Computed values

AlGaIn3As2Sb3 (space group Cm, monoclinic) / r²SCAN+rVV10 / ΔHf: -0.3 eV/atom
AlZnZr2 (space group I4/mmm, tetragonal) / PET-MAD-S 1.6 (machine-learned potential) / ΔHf: -0.4 eV/atom
CdZn3S2Te2 (space group R3m) / r²SCAN+SOC (remark: doubtful: it includes the strain energy of another functional's geometry) / ΔHf: -0.7 eV/atom
Cu2Ni3Ba (space group P6/mmm, hexagonal) / hybrid DFT (HSE06) / ΔHf: 0.1 eV/atom
Be2Cs2Br3Cl3 (space group P1, triclinic) / DFT-PBEsol / ΔHf: -1.7 eV/atom
TaSi5Mo2Ru4 (space group I4/mmm, tetragonal) / DFT (LDA) / ΔHf: -0.5 eV/atom
Cd3ZnRu2Ti6 (space group I4mm, tetragonal) / AM05 (remark: doubtful: it includes the strain energy of another functional's geometry) / ΔHf: -0.2 eV/atom
VGeAs (space group I4mm, tetragonal) / RPA@r²SCAN / ΔHf: -0.2 eV/atom